| Formula | Symmetry | Functional | Result | expt. |
|---|---|---|---|---|
| ZrMg2O3 | #164 | r2SCAN | theoretical minimum direct band gap 0.75 eV | - |
| TiAlS3 | #12 | r²SCAN+U+rVV10 | theoretical minimum direct band gap 0.51 eV | - |
| MgMo3O6 | Cm | HSE06 | theoretical minimum direct band gap 1.15 eV | - |
| indium(III) selenide | #8 | HSE06 | theoretical minimum direct band gap 1.60 eV; theoretical band gap including spin-orbit coupling 1.20 eV | In2Se3 (phase not stated): smallest direct gap = 1.42 eV (direct), band gap = 1.3 eV |
| Mo2ZnMgN4 | #6 | HSE06 | theoretical minimum direct band gap 2.72 eV | - |
| Cr4Cu8Ge7O24 | #10 | HSE06 | theoretical minimum direct band gap 1.91 eV; density ρ 5.97 g cm⁻³; signed distance to the hull of all other phases (positive above) 81 meV per atom | - |
| GaCsTe2 | #122 | HSE06 | theoretical minimum direct band gap 2.07 eV; theoretical band gap including spin-orbit coupling 1.90 eV; density ρ 4.69 g cm⁻³; signed distance to the hull of all other phases (positive above) 62 meV per atom | - |
| Ga3Sc2N5 | #10 | r2SCAN | theoretical minimum direct band gap 1.07 eV | - |